Calculated properties

compound, case, functional, remark, result
"vacancy-compensated Sc-doped Pca2₁ Hf0.5Zr0.5O2, Sc on 6.25% of cation sites and vacancies on 1.56% of O sites", "+2% biaxial strain relative to the polar phase's (111) plane, lowest-energy orientation for this phase, one Hf15Zr15Sc2O63 SQS cell", r2SCAN+rVV10, not checked against measurements, energy relative to the polar o-phase (Pca2_1) film 0.0 meV per formula unit
the reaction P2* → 2 P* on Mo(110), -, r2SCAN+rVV10//rev-vdW-DF2, the same calculation in rev-vdW-DF2 missed its lab check; no saddle was found on the path, "activation energy along the proposed path, from the adsorbed reactant 0.00 eV"